DFT results

Within r2SCAN on HSE06 geometries, Ti_{In}–Zn_{In} in bixbyite In₂O₃ (charge +1, spin 1/2, on the In site with 6 O at a mean 2.19 Å and the In site with 6 O at a mean 2.19 Å, about C1 symmetry) (remark: a lower, rearranged state exists) is found to have a combined contribution of all indium atoms to the net spin magnetisation of -0.03 electrons, a combined contribution of all oxygen atoms to the net spin magnetisation of 1.02 electrons, a combined contribution of all titanium atoms to the net spin magnetisation of 0.00 electrons and a combined contribution of all zinc atoms to the net spin magnetisation of 0.01 electrons.

In_{Si}–S_{Si} in c-Si (charge 0, spin 1/2, about C3v symmetry) was studied in r2SCAN on HSE06 geometries (remark: probably depends on the cell's size), where its combined contribution of all indium atoms to the net spin magnetisation equals 0.01 electrons, its combined contribution of all sulfur atoms to the net spin magnetisation equals 0.04 electrons and its combined contribution of all silicon atoms to the net spin magnetisation equals 0.95 electrons.